Formula; Space group; Functional; Result
ScAuGa2; No. 123; DFT (r2SCAN); "plasma energy 6.60 eV; √⟨v_F²⟩ 8.80 ×10⁵ m/s; electrical resistivity times electron MFP 10.2 ×10⁻¹⁶ Ω m²; ωp,min 6.11 eV; maximum plasma frequency 6.83 eV; ρλ along the most favorable axis 9.58 ×10⁻¹⁶ Ω m²"
Zr2Ti2Co2In5; No. 10; DFT (r2SCAN); "plasma energy 2.51 eV; √⟨v_F²⟩ 3.67 ×10⁵ m/s; electrical resistivity times electron MFP 30.5 ×10⁻¹⁶ Ω m²; ωp,min 1.26 eV; maximum plasma frequency 3.47 eV; ρλ along the most favorable axis 16.4 ×10⁻¹⁶ Ω m²"
La3GaN; No. 74; r2SCAN+rVV10; "plasma energy 3.30 eV; √⟨v_F²⟩ 4.85 ×10⁵ m/s; electrical resistivity times electron MFP 22.2 ×10⁻¹⁶ Ω m²; ωp,min 3.25 eV; maximum plasma frequency 3.35 eV; ρλ along the most favorable axis 21.8 ×10⁻¹⁶ Ω m²"
Sr2MgGa; No. 123; DFT (r2SCAN); "plasma energy 4.34 eV; √⟨v_F²⟩ 6.00 ×10⁵ m/s; electrical resistivity times electron MFP 17.4 ×10⁻¹⁶ Ω m²; ωp,min 3.69 eV; maximum plasma frequency 4.63 eV; ρλ along the most favorable axis 15.0 ×10⁻¹⁶ Ω m²"
Sc4RhIn12; No. 229; DFT (r2SCAN); "plasma energy 3.38 eV; √⟨v_F²⟩ 5.76 ×10⁵ m/s; electrical resistivity times electron MFP 26.0 ×10⁻¹⁶ Ω m²"
Ag5Zn4Ga; No. 123; DFT (r2SCAN); "plasma energy 8.08 eV; √⟨v_F²⟩ 13.4 ×10⁵ m/s; electrical resistivity times electron MFP 10.4 ×10⁻¹⁶ Ω m²; ωp,min 7.57 eV; maximum plasma frequency 8.32 eV; ρλ along the most favorable axis 9.81 ×10⁻¹⁶ Ω m²"
TaMnSi; No. 189; DFT (r2SCAN); "plasma energy 1.77 eV; √⟨v_F²⟩ 1.84 ×10⁵ m/s; electrical resistivity times electron MFP 31.3 ×10⁻¹⁶ Ω m²; ωp,min 1.58 eV; maximum plasma frequency 2.09 eV; ρλ along the most favorable axis 22.5 ×10⁻¹⁶ Ω m²"
Mn2WAl; P4/mmm; DFT (r2SCAN); "plasma energy 2.77 eV; √⟨v_F²⟩ 2.84 ×10⁵ m/s; electrical resistivity times electron MFP 20.3 ×10⁻¹⁶ Ω m²; ωp,min 2.75 eV; maximum plasma frequency 2.80 eV; ρλ along the most favorable axis 19.4 ×10⁻¹⁶ Ω m²"